clean TiN(100), reaction benzaldehyde → C7H6O* (in which its C bonds to the surface's N), 1.16 nm² cell by r²SCAN+rVV10 → C-N distance at the transition state (a bond that the reaction forms) 1.92 Å, lower bound on the transition state's imaginary frequency 421 cm-1